First-principles data

WSSe in Pnma by rVV10 (remark: doubtful) -> electron band mass 0.55 m₀
magnesium selenide (MgSe) in Cm by DFT (PBEsol) -> electron band mass 0.19 m₀
InScN₂ in Pmc2₁ by DFT (PBEsol) -> electron band mass 0.35 m₀
germanium diarsenide (GeAs₂) in Pbam by DFT (LDA) -> electron band mass 0.13 m₀